When the Sn_As defect in Th3P4-type Th₃As₄ (sublattice concentration 1/16) is calculated with r2SCAN (remark: doubtful), the index of refraction n for 589 nm light is 4.114.